First-principles data

Calculations on the Ca-Zn-Ni-Ru compound Ca₄Zn₂NiRu₃ in Cm, No. 8 with PET-OMat-S (machine-learned potential) yield a volume of 20.6 Å^3/atom.